First-principles data

Within HSE06, tetragonal SiS2 (space group I-42d) (remark: doubtful: it includes the strain energy of another functional's geometry) is found to have a formation energy per atom of -0.70 eV per atom. Measurements on SiS2 (Ibam) find a formation enthalpy of -250.6 kJ/mol (298 K).

Within MACE-MPA-0 (machine-learned potential), orthorhombic Ge3Sn2C3 (space group Fmm2, No. 42) is found to have a formation energy per atom of 0.60 eV per atom.

orthorhombic NbSi (space group Pnma, No. 62) was studied in GGA-PBEsol, where its formation energy per atom equals -0.63 eV per atom.

Within PET-OMat-S (machine-learned potential), hexagonal SrCuAg (space group P-6m2, No. 187) is found to have a formation energy per atom of -0.17 eV per atom.